MnFeTi2O6 (space group R3) by DFT-PBEsol => density of states within about 0.2 eV of the Fermi level 0.407 states/eV per atom, spin polarisation near the Fermi level 94.50 %, largest spin moment on one atom 3.538 μB